At the RPBE on rescaled r2SCAN geometries level, interstitial O in Ag in Fm-3m (most stable site, O next to 6 Ag, O taken from O2 gas) (remark: the same calculation in r2SCAN missed its lab check on heats of solution) shows a solution energy without ZPE correction of 0.50 eV and an E_sol incl. r2SCAN ZPE of 0.51 eV.

At the optB86b-vdW on r2SCAN geometries level, Al at the Si position in tetragonal tungsten disilicide in #139 (rich limits from the elemental reference phases or the onset of spontaneous vacancy formation, neglecting secondary compound phases) (remark: not checked against measurements; may not be converged with the cell's size) shows a defect formation energy of dissolved Al, W-rich chemical potentials, bulk Al reference of -0.54 eV and a defect formation energy of dissolved Al, Si-rich chemical potentials, bulk Al reference of -0.08 eV.

At the RPBE on rescaled r2SCAN geometries level, the bound F–vacancy pair, with the vacancy on the Al site, in tetragonal niobium trialuminide in #139 (minimum-energy V_Al site, F neighbors: 1 Al + 2 Nb, incl. E_f(V_Al), μ_F from F2(g), μ_Al from elemental Al) (remark: not checked against measurements) shows a solution energy without ZPE correction of 0.40 eV and an E_sol incl. r2SCAN ZPE of 0.43 eV.

According to r²SCAN, an Cu atom inserted into amorphous WSi2 (largest interstitial voids as initial sites, relaxed, arithmetic mean over sites) (remark: not checked against measurements; a learned potential made the glass) has an E_sol (ref. bulk Cu) of 0.04 eV.

At the RPBE on rescaled r2SCAN geometries level, the bound F–vacancy pair, with the vacancy on the Cu site, in tetragonal copper dialuminide in #140 (F coordination: 2 Al, incl. E_f(V_Cu) vs. elemental Cu, F source: F2 gas) (remark: not checked against measurements; a site further from the vacancy may bind it more) shows a solution energy without ZPE correction of -1.58 eV and an E_sol incl. r2SCAN ZPE of -1.55 eV.

According to RPBE on r2SCAN geometries, an Rh atom inserted into amorphous Ru50Ti50 (largest interstitial voids as initial sites, relaxed, arithmetic mean over sites) (remark: not checked against measurements; a learned potential made the glass) has an E_sol (ref. bulk Rh) of -0.80 eV and a transition-state solution energy for the easiest hop, relative to bulk rhodium of 0.37 eV.

According to RPBE on r2SCAN geometries, Ti at the Ta position in hexagonal tantalum nitride in #187 (rich limits from the elemental reference phases or the onset of spontaneous vacancy formation, neglecting secondary compound phases) (remark: not checked against measurements) has a defect formation energy of dissolved Ti, Ta-rich chemical potentials, bulk Ti reference of -0.75 eV and a defect formation energy of dissolved Ti, N-rich chemical potentials, bulk Ti reference of -2.64 eV.

According to r2SCAN+rVV10 on rescaled r2SCAN geometries, the bound Cl–vacancy pair, with the vacancy on the Si site, in cubic ruthenium monosilicide in #221 (Cl adjacent to 8 Ru and 6 Si, including the cost of creating the vacancy, HCl as Cl source with H2 as by-product, elemental reservoir for the removed Si) (remark: not checked against measurements) has a solution energy without ZPE correction of 5.01 eV and an E_sol incl. r2SCAN ZPE of 5.00 eV.

According to r2SCAN on r2SCAN+rVV10 geometries, one CH4 molecule in a-SiCN:H (21 at.% H, Si46N32C26H28) (site of lowest insertion energy in one supercell, nearest atom of the unperturbed glass 1.74 Å from its center, tightest contact H–H 2.13 Å) (remark: not checked against measurements; the glass is a bond-switching model; bonds of the glass change; for the intact gas, which may also react with the glass; counted from a lower form of the glass) has an E(host + dissolved gas) − E(host) − E(free gas) of -0.02 eV.

According to PBE0-D3(BJ) on r2SCAN+rVV10 geometries, one CO molecule in a-Si:H with 10 at.% H (H12Si108 model) (site of lowest insertion energy in one supercell, nearest atom of the unperturbed glass 2.5 Å from its center, tightest contact O–H 2.53 Å) (remark: not checked against measurements; a learned potential made the glass; for the intact gas, which may also react with the glass) has an E(host + dissolved gas) − E(host) − E(free gas) of -0.29 eV.

According to r2SCAN on r2SCAN+rVV10 geometries, one Cl2 molecule in OSG network (SiCOH) of composition Si30C10O55H30 with a third as many CH3 groups as silicon atoms (site of lowest insertion energy in one supercell, nearest atom of the unperturbed glass 2.81 Å from its center, tightest contact Cl–H 2.78 Å) (remark: not checked against measurements; the glass is a bond-switching model) has an E(host + dissolved gas) − E(host) − E(free gas) of -0.24 eV.

According to PBE0-D3(BJ) on r2SCAN+rVV10 geometries, one Ne atom in a-TiO2 (site of lowest insertion energy in one supercell, nearest atom of the unperturbed glass 2.27 Å from its center, tightest contact Ne–O 2.43 Å) (remark: not checked against measurements; a learned potential made the glass) has an E(host + dissolved gas) − E(host) − E(free gas) of 0.36 eV.